{"formula": "K4ZnSb2", "sg": "R-3m", "case": "(11-20) slab, 8.9 Å thick film", "xc": "r2SCAN", "VBM depth below vacuum [eV]": 3.09}